unsupported ZnO(100) film (NaCl structure, Fm-3m, 8 cation layers), 2×2 surface unit cell, area 36 Å², H2O adsorbed on both sides, 4 on each by r2SCAN+rVV10 (remark: not checked against measurements) => interlayer spacing between cation layers 1 and 2 (numbered from the surface, averaged over both faces) 2.266 Å, interlayer spacing between cation layers 2 and 3 (numbered from the surface, averaged over both faces) 2.096 Å, interlayer spacing between cation layers 3 and 4 (numbered from the surface, averaged over both faces) 2.139 Å, interlayer spacing between cation layers 4 and 5 (numbered from the surface, averaged over both faces) 2.122 Å
6-cation-layer free-standing (0001) slab of hexagonal wurtzite AlN (P63mc), 1 H⁺ on the negative surface balanced by as many OH⁻ on the positive surface, adsorbed in a 33 Å² (2×2) cell by r2SCAN+rVV10 (remark: not checked against measurements; it may have no barrier to the lower form; only metastable) => interlayer spacing between cation layers 1 and 2 (numbered from the positively polarized surface) 2.451 Å, interlayer spacing between cation layers 2 and 3 (numbered from the positively polarized surface) 2.594 Å, interlayer spacing between cation layers 3 and 4 (numbered from the positively polarized surface) 2.322 Å, interlayer spacing between cation layers 4 and 5 (numbered from the positively polarized surface) 2.380 Å, interlayer spacing between cation layers 5 and 6 (numbered from the positively polarized surface) 2.286 Å